Crystal  Symmetry  System  Functional  Atomic volume [Å³ per atom]
MgZn2S2Te  Imm2  -0.8% uniaxial strain along [100]  PBEsol  23.1